| compound | symmetry | case | theory | remark | result |
|---|---|---|---|---|---|
| alpha-quartz SiO2 | P3221, no. 154 | interstitial Cu atom, charge +2, spin 1/2, about C1 symmetry, nucleus: O with 2 Si at 1.63 to 1.66 Å, 2.44 Å from the atom with the most spin | r2SCAN on HSE06 geometries | in a test radical the isotropic part was over 25% off the all-electron value | Fermi contact hyperfine coupling a_iso of ¹⁷O -10.9 MHz; anisotropic part b of the ¹⁷O hyperfine interaction (A∥ = a_iso + 2b) -3.36 MHz |
| baddeleyite-type HfO2 | - | interstitial Fe atom, charge -1, spin 1/2, about C1 symmetry, nucleus: O with 3 Hf at 2.05 to 2.15 Å, 2.77 Å from the atom with the most spin | DD-PBE0 on HSE06 geometries | - | Fermi contact hyperfine coupling a_iso of ¹⁷O -15.7 MHz; anisotropic part b of the ¹⁷O hyperfine interaction (A∥ = a_iso + 2b) -3.48 MHz; CQ(¹⁷O) 1.05 MHz; ∫(ρ↑ − ρ↓) dV over the atom's Voronoi cell 0.021 electrons |